Simulation summary

r2SCAN gives Fe5Si2B [I4/mcm] an enthalpy of formation of -0.22 eV per atom.
r2SCAN gives Sr2Rh4PtB4 [Fmmm] an enthalpy of formation of -0.67 eV per atom.
r2SCAN gives Ti3Ge2 [P4/mbm] an enthalpy of formation of -0.70 eV per atom.
r2SCAN+U+rVV10 gives nickel ultraphosphate [P21/c] an enthalpy of formation of -2.19 eV per atom.
r2SCAN gives Y6Ir5 [I4/mmm] an enthalpy of formation of -0.81 eV per atom.
r2SCAN predicts that tetragonal Fe3B [I-4] has an enthalpy of formation of -0.14 eV per atom.
r2SCAN predicts that Bi12GeO20 [I23] has an enthalpy of formation of -1.36 eV per atom.
r2SCAN gives La6MoO12 [R-3] an enthalpy of formation of -3.44 eV per atom.
r2SCAN+U gives Ba7SrTi8O24 [I4mm] an enthalpy of formation of -3.41 eV per atom.
r2SCAN gives Ga2Hf5N3 [R-3m] an enthalpy of formation of -1.34 eV per atom.
HSE06 predicts that alpha-strontium metasilicate [C2/c] has an enthalpy of formation of -3.13 eV per atom. When it is measured, the formation enthalpy is -390.4 kcal/mol, or -3.386 eV/atom (298 K).
r2SCAN+U predicts that BaTe2O6 [Cmcm] has an enthalpy of formation of -1.78 eV per atom.
r2SCAN+rVV10 predicts that CaAg2Te2 [P-3m1] has an enthalpy of formation of -0.80 eV per atom.
HSE06 gives layered lithium chromium oxide [R-3m] an enthalpy of formation of -2.34 eV per atom.
r2SCAN predicts that Zr3SnO8 [P1] has an enthalpy of formation of -3.24 eV per atom.
r2SCAN predicts that Fe3Ni4Al [I4/mmm] has an enthalpy of formation of -0.21 eV per atom.
HSE06 gives ramsdellite titania an enthalpy of formation of -3.15 eV per atom. Experiment gives TiO2 (phase not stated) a formation enthalpy of -944.7 kJ/mol (298 K).
r2SCAN predicts that Sc2Cr3Si4 [P41212] has an enthalpy of formation of -0.53 eV per atom.
r2SCAN predicts that Fe5Co3 [Pn-3m] has an enthalpy of formation of -0.12 eV per atom.
r2SCAN predicts that Ta2N [P-3m1] has an enthalpy of formation of -0.91 eV per atom. Measurements on Ta2N (hexagonal) find a formation enthalpy of -64.7 kcal/mol (298 K).
r2SCAN predicts that Y3Os [Pnma] has an enthalpy of formation of -0.24 eV per atom.
r2SCAN predicts that Co3ZnB2 [C2/m] has an enthalpy of formation of -0.17 eV per atom.
r2SCAN gives Sc3Ni2Si3 [Cmcm] an enthalpy of formation of -0.90 eV per atom.
r2SCAN gives Zr6RhTe2 [P-62m] an enthalpy of formation of -0.74 eV per atom.